r2SCAN on HSE06 geometries run on alpha-Al2O3 [R-3c], Ge on Al's site next to Mg on Al's site, charge +1, spin 1/2, about C1 symmetry, nucleus: O with 4 Al at 1.87 to 2.03 Å, 2.56 Å from the atom with the most spin (remark: HSE06, which gave the structure, may spread the hole too far; in a test radical the isotropic part was over 25% off the all-electron value) finished: isotropic part of the ¹⁷O hyperfine tensor = -18.0 MHz, ¹⁷O anisotropic HFCC A_aniso (A∥ = A_iso + 2A_aniso) = -22.2 MHz